First-principles data

- nickel tantalum sulfide (Ni2Ta9S6) in P-62m: DFT (r2SCAN) C_abs/V of a small sphere in water (400–700 nm) 14 μm²/μm³, C_abs/V of a small sphere in water (700–1350 nm) 4.3 μm²/μm³